Computed values

Task: estimate the r²SCAN+rVV10 result for amorphous Al0.65Zr0.24Si0.11O1.68 (remark: a learned potential made the glass).
Answer: density 3.68 g/cm³

Task: estimate the r²SCAN with HSE06's shift result for amorphous silicon boron oxynitride (Si0.53B0.47O0.976N0.526) (remark: a learned potential made the glass).
Answer: calculated Tauc gap 5.151 eV and refractive index at 633 nm 1.660